First-principles data

NbSCl3 (P2/c) / r2SCAN+rVV10 / net magnetic moment μ 0.00 μ_B/atom
Li3Ni4MnO8 (I4/mmm) / r2SCAN / net magnetic moment μ 0.00 μ_B/atom
orthorhombic TlThF5 (#63) / r2SCAN / net magnetic moment μ 0.00 μ_B/atom
orthorhombic Mo3B2 (#65) / r2SCAN / net magnetic moment μ 0.00 μ_B/atom
orthorhombic Ba2OBr2 (#72) / r2SCAN / net magnetic moment μ 0.00 μ_B/atom
rhombohedral CsNdTe2 (#166) / PBE (remark: 4f moments left out) / net magnetic moment μ 0.00 μ_B/atom
Li2VO3 (C2/m) / r2SCAN / net magnetic moment μ 0.00 μ_B/atom
cubic LaAg4F12 (#204) / r2SCAN (remark: the magnetic order is undecided) / net magnetic moment μ 0.00 μ_B/atom
orthorhombic TbAsS (#62) / PBE (remark: 4f moments left out) / net magnetic moment μ 0.00 μ_B/atom
orthorhombic Cs2SnP2 (#72) / PBE / net magnetic moment μ 0.00 μ_B/atom
monoclinic Cs3PdSn3Bi (#11) / PBE / net magnetic moment μ 0.00 μ_B/atom
tetragonal EuBeF4 (#88) / r2SCAN+rVV10 / net magnetic moment μ 1.17 μ_B/atom